Computed values

Task: estimate the MS2 result for TaNiPt (C2/m) (at 6 GPa).
Answer: calculated energy band gap 0.00 eV